DFT results

formula  functional  remark  Nb-I distance in the transition state (breaking bond) [Å]  I-Si distance in the transition state (forming bond) [Å]  magnitude of the transition state's imaginary frequency (rigid slab) [cm-1]  net Bader charge on the adsorbate in the transition state [e]  zero-point correction to the forward barrier [eV]
reaction NbI$_{5}$* + SiI$_{3}$* → NbI$_{4}$* + SiI$_{4}$* on the Si-terminated NbSi$_{2}$(10-12) surface  rev-vdW-DF2  close to its periodic image, so may depend on the cell's size; further bonds break past the saddle  3.06  3.31  105  -1.00  -0.01